r²SCAN gives Zr₂TaRu₅B₂ (110) in P4/mbm (slab: large) an adsorption energy of CO by r2SCAN of -3.012 eV.